Calculations on an In atom (bonded to 5 O; to 6 O without the defect; 2.38 Å from the defect) at an O vacancy (charge +2; the missing O was bonded to 1 In and 2 Zn; nearest metals Zn at 2.2 Å, Zn at 2.3 Å, In at 2.4 Å, Zn at 3.1 Å and In at 3.1 Å) in amorphous In-Ga-Zn oxide (In:Ga:Zn = 2:1:3) with DFT (r2SCAN) (remark: not checked against measurements; a learned potential made the glass; without the cell's charged background, about 0.2 eV higher per unit of positive charge; with the core hole its sign may differ) yield an In 1s BE shift (initial state only) vs. mean In BE of the defect-free film of 0.52 eV and a ΔEB(In 1s, initial state) with respect to the same site in the defect-free cell of 0.24 eV. With r2SCAN with semicore states, we obtain for an O atom (bonded to 3 In and 1 Ga at 1.92 to 2.47 Å) in low-density a-InGaZnO₄ (ρ = 5.24 g/cm³) (undefected host, quenched structure no. 6) (remark: such values missed their lab check; a learned potential made the glass) an oxygen-17 quadrupolar coupling C_Q of 3.76 MHz. With HSE06-D3(BJ)//r2SCAN+rVV10, we obtain for the etch step (*Si)2(*SiF)SiF + HF(g) → (*Si)(*SiF)SiF2 + *SiH (HF breaking the Si-Si back bond; doped with P; P in place of a subsurface Si, two bonds from the site) on F-Si(100) surface (2×1, 1 F on each dimer atom) (computational cell spanning 1.18 nm² in the surface plane) (remark: not checked against measurements; a state is metallic, and so sensitive to the k-mesh; its electronic state is in doubt) an energy of adsorption before reaction (negative = favourable) of -0.35 eV and an energy change on forming the product from the separated reactants at the most favourable site identified of -0.57 eV. Calculations on the isolated neutral Co–Cd diatomic system (lowest electronic state found, unrestricted calculation) with scalar-relativistic r2SCAN yield a total spin squared ⟨S²⟩ at an interatomic distance of 1.3 Å of 0.77, a total spin squared ⟨S²⟩ at an interatomic distance of 1.4 Å of 0.76, a total spin squared ⟨S²⟩ at an interatomic distance of 1.5 Å of 1.45, a total spin squared ⟨S²⟩ at an interatomic distance of 1.6 Å of 1.53, a total spin squared ⟨S²⟩ at an interatomic distance of 1.8 Å of 3.79 and a total spin squared ⟨S²⟩ at an interatomic distance of 2 Å of 3.79.